Task: estimate the GGA-PBE result for a neutral vacancy on the gold sublattice in MnAu<sub>2</sub> (I4/mmm, no. 139) (simulation box of 27 atoms).
Answer: average outward displacement of the defect's nearest neighbors -0.066 Å and largest displacement magnitude among host-lattice atoms 0.150 Å

Task: estimate the GGA-PBE result for Na<sub>4</sub>MoWO<sub>8</sub> (F-43m, no. 216).
Answer: calculated bandgap energy 4.45 eV

Q: What does GGA-PBEsol give for GaAl<sub>3</sub>Sb<sub>2</sub>As<sub>2</sub> (Pm, no. 6)?
A: The average volume per atom is 25.9 Å³/atom.

Q: What does LDA give for a neutral S vacancy in Hg2STe (P63mc) (32-atom cell, from the pure elements) (remark: doubtful: it includes the strain energy of another functional's geometry)?
A: The ΔE<sub>f</sub> is 1.77 eV.